DFT results

DD-PBE0 on HSE06 geometries gives silicon replacing hafnium adjacent to titanium replacing hafnium in polar orthorhombic hafnium oxide in Pca21, #29 (charge +1, spin 1/2, about C1 symmetry, nucleus: O with 3 Hf at 2.00 to 2.23 Å, 2.79 Å from the atom with the most spin) (remark: a lower, rearranged state exists; the electron may be partly the host's own) an isotropic part of the ¹⁷O hyperfine tensor of -6.52 MHz, a ¹⁷O dipolar hyperfine coupling T (A∥ = a_iso + 2T) of -6.34 MHz, a ¹⁷O quadrupole coupling constant of 1.82 MHz and a spin density integrated over the atom's Voronoi cell of 0.035 electrons. PBEsol on HSE06 geometries gives calcium replacing aluminum adjacent to nitrogen replacing oxygen in alpha-alumina (charge -1, spin 1/2, about C1 symmetry, nucleus: O with 4 Al at 1.85 to 1.97 Å, 2.63 Å from the atom with the most spin) an isotropic part of the ¹⁷O hyperfine tensor of -9.09 MHz, a ¹⁷O dipolar hyperfine coupling T (A∥ = a_iso + 2T) of -5.12 MHz, a ¹⁷O quadrupole coupling constant of 2.07 MHz and a spin density integrated over the atom's Voronoi cell of 0.030 electrons.